{"formula": "Ge2 O6 Ti1", "sg": "P42/mnm, No. 136", "xc": "r2SCANh", "remark": "without LO-TO splitting", "highest optical phonon frequency at Γ [cm-1]": 857}
{"formula": "P4 Si1 Sn1 Zn2", "sg": "I-4, No. 82", "xc": "DFT (r2SCAN)", "crystallographic density Dx [g/cm^3]": 4.03, "energy above the lowest-energy combination of other phases [meV/atom]": 9, "cohesive energy per atom [eV/atom]": 3.38}
{"formula": "LiYbSb", "sg": "Pnma", "xc": "r2SCAN+rVV10", "mean atomic volume [Å³/atom]": 23.2}
{"formula": "I1 Sb1 Zn2", "sg": "I-42d, No. 122", "xc": "AMSET without the carriers' screening of phonons (r2SCAN's bands fitted to HSE06's, with spin-orbit coupling)", "thermoelectric power from AMSET for 10¹⁹ electrons/cm³ at 900 K [μV/K]": -207, "inverse electron lifetime due to polar phonons in the impurity-free crystal at 900 K [per ps]": 170.0, "Fröhlich scattering fraction for electrons in the impurity-free crystal at 900 K [%]": 93, "n-type electrical conductivity from AMSET at a carrier density of 10¹⁹ cm⁻³ and T = 900 K [S/cm]": 80}
{"formula": "FeV2O6 (iron vanadium oxide)", "sg": "C2/m, No. 12", "xc": "r2SCAN+U", "lowest optical phonon frequency [cm-1]": 131}
{"formula": "SrPtGe (strontium platinum germanide)", "sg": "P213, No. 198", "case": "(110) facet", "xc": "r2SCAN+rVV10", "work function φ [eV]": 2.64}
{"formula": "TiAs (titanium arsenide)", "sg": "Fm-3m, No. 225", "case": "(100) facet", "xc": "DFT (r2SCAN)", "work function φ [eV]": 4.06}
{"formula": "Pd5Se4 (palladium selenide)", "sg": "P21/c, No. 14", "case": "(001) facet", "xc": "DFT (r2SCAN)", "γ_surf [J/m2]": 0.57}
{"formula": "intermetallic IrPt4", "sg": "R-3m, No. 166", "xc": "DFT (r2SCAN)", "formation energy per atom [eV/atom]": 0.03}
{"formula": "Si3As4", "sg": "P-43m", "xc": "r2SCAN+rVV10", "mean atomic volume [Å³/atom]": 21.4}
{"formula": "Ba1 Ge1 O5 Pb1", "sg": "C2/c, No. 15", "xc": "DFT (r2SCAN)", "formation energy per atom [eV/atom]": -1.92}
{"formula": "karelianite (V2O3)", "xc": "harmonic phonons in HSE06 (with PBEsol+U's Born charges)", "rms vibrational amplitude of vanadium along a single axis at 298 K with the HSE06 hybrid functional [Å]": 0.057, "HSE06 V-projected mean phonon frequency [cm-1]": 291}
{"formula": "Ti3SnO8", "sg": "P2", "xc": "DFT (r2SCAN)", "lattice thermal conductivity along the a axis at room temperature from the Boltzmann transport equation with r2SCAN [W/m·K]": 8.17, "κph(300 K) parallel to b from the Peierls–Boltzmann equation at the r²SCAN level [W/m·K]": 5.66, "r2SCAN BTE lattice thermal conductivity along c at room temperature [W/m·K]": 9.54, "phonon MFP at 50% of cumulative κL at room temperature from the Boltzmann transport equation with r2SCAN [nm]": 39.8, "isotopically pure average lattice thermal conductivity at room temperature (r2SCAN, BTE) [W/m·K]": 7.85, "4-phonon to total scattering rate ratio for heat-carrying modes (phonon BTE, r2SCAN, 300 K) [%]": 4.3}
{"formula": "double perovskite Sr2ZnIrO6", "sg": "P21/c, No. 14", "xc": "DFT (r2SCAN)", "maximum atomic magnetic moment μ_max [μ_B]": 1.15, "saturation magnetization [T]": 0.00, "magnetic energy difference ΔE = E_other − EFM (lowest-energy other order) [meV per magnetic atom]": -40}
{"formula": "MgHg4Te5 (magnesium mercury telluride)", "sg": "I-4m2, No. 119", "xc": "r2SCAN+rVV10", "magnetization M [μB per atom]": 0.00}
{"formula": "wolframite-type MgWO4", "sg": "P2/c, No. 13", "xc": "r2SCAN+U", "magnetization M [μB per atom]": 0.00}
{"formula": "2H-SnS2", "sg": "P-3m1", "xc": "r2SCAN+rVV10", "magnetization M [μB per atom]": 0.00}
{"formula": "L21 Rh2MnAl", "xc": "Meep, on r2SCAN", "contrast for dense lines and spaces on the mask [%]": 94.9, "mask-induced best-focus difference between two pitches [nm]": 9.7}
{"formula": "RbCu2TaTe4", "sg": "Ama2", "xc": "DFT (r2SCAN)", "crystallographic density Dx [g/cm^3]": 5.84, "energy above the lowest-energy combination of other phases [meV/atom]": -8, "cohesive energy per atom [eV/atom]": 3.76}
{"formula": "CoPd2F9 (cobalt palladium fluoride)", "sg": "P321, No. 150", "xc": "DFT (r2SCAN)", "formation energy per atom [eV/atom]": -1.65}
{"formula": "SrGa4Se7 (strontium gallium selenide)", "sg": "Pc, No. 7", "xc": "hybrid DFT (HSE06)", "calculated band-gap energy [eV]": 2.63}
{"formula": "Bi2 Ge1 Se4", "sg": "R3m, No. 160", "xc": "DFT (r2SCAN)", "r2SCAN electron-phonon coupling constant λ at a doping of 0.05 holes per atom": 0.55, "r2SCAN logarithmically averaged phonon energy ħω_log at a doping of 0.05 holes per atom [meV]": 8.6, "Tc (anisotropic, r2SCAN, 0.05 holes/atom) [K]": 1.6, "r2SCAN Tc for p-type doping of 0.05 holes per atom [K]": 1.5}
{"formula": "MgCo2Mn2O8 (magnesium cobalt manganese oxide)", "sg": "Imm2, No. 44", "xc": "DFT (r2SCAN)", "remark": "the magnetic order is undecided", "magnetization M [μB per atom]": 0.46}
{"formula": "K5Bi2As2 (potassium bismuth arsenide)", "sg": "C2/m, No. 12", "xc": "r2SCAN+rVV10", "crystallographic density Dx [g/cm^3]": 3.85, "energy above the lowest-energy combination of other phases [meV/atom]": 17, "cohesive energy per atom [eV/atom]": 2.28, "total DOS at the Fermi energy [per eV per atom]": 0.22}